* Ba$_3$Ta$_2$O$_8$ (space group R-3m): MACE-MPA-0 (machine-learned potential) (remark: without LO-TO splitting) top zone-centre optical mode 828 cm-1